Calculated properties

According to r2SCAN, Sr2Pd4In3Ge [P-4m2] has a mean Sr Bader volume of 19.7 Å^3, a mean Pd Bader volume of 24.6 Å^3, a mean In Bader volume of 22.2 Å^3 and a mean Ge Bader volume of 22.2 Å^3.